DFT results

| Formula | Symmetry | Case | Method | Remark | Substitution energy [eV] |
|---|---|---|---|---|---|
| Nb4BaO6 | P4/mmm | B-on-O substitution (6-fold site), site fraction 1/24 | BEEF-vdW | - | 6.68 |
| Cu3PdLa3 | C2 | Lu-on-La substitution (12-fold site), site fraction 1/15 | HSE06 | - | 0.21 |
| Ti2Si3 | P63/mmc | W substituting for Ti, 1 in 16 | mBEEF | doubtful: it includes the strain energy of another functional's geometry | 1.54 |
| γ-MoC | P-6m2 | Au substituting for Mo, 1 in 18 | r²SCAN | - | 5.18 |
| Al4IrYSi2 | P4/mmm | Ge-on-Al substitution, site fraction 1/16 | HSE06 | doubtful: it includes the strain energy of another functional's geometry | 1.02 |
| IrNiSi | F-43m | Sb substituting for Si, 1 in 8 | SOGGA | - | 2.36 |
| Sn2Si5 | P1 | B-on-Si substitution (site 10 of 10), site fraction 1/20 | r²SCAN | doubtful | 0.64 |
| GaZnZr4C2 | P-6m2 | Nb-on-Zr substitution (site 1 of 2), site fraction 1/16 | r²SCAN | - | 0.19 |
| L10 PtCo | P4/mmm | Au-on-Co substitution, site fraction 1/16 | r2SCAN+rVV10 | doubtful: it includes the strain energy of another functional's geometry | 0.72 |
| CoMnGe | P6_3/mmc | Ru-on-Co substitution, site fraction 1/12 | HSE06 | doubtful: it includes the strain energy of another functional's geometry | -0.37 |
| AlIn2BP4 | Amm2 | Ga-on-Al substitution, site fraction 1/4 | WC | doubtful: it includes the strain energy of another functional's geometry | 0.48 |
| Cu3Pd4As | I4/mmm | Ga-on-As substitution, site fraction 1/4 | r²SCAN | - | -1.31 |
| MoHfCN | P31m | In-on-Mo substitution (3-fold site), site fraction 1/9 | PET-OMAD-S (machine-learned potential) | - | 2.13 |
| SnGe9 | Cm | In-on-Ge substitution (site 4 of 5), site fraction 1/27 | r²SCAN | - | 0.46 |
| AlCu2Ni | P4/mmm | Ge-on-Al substitution, site fraction 1/8 | HSE06 | - | 0.75 |
| Cu2SrSiS4 | I-42m | Bi-on-Si substitution, site fraction 1/4 | HSE06 | doubtful: it includes the strain energy of another functional's geometry | 3.83 |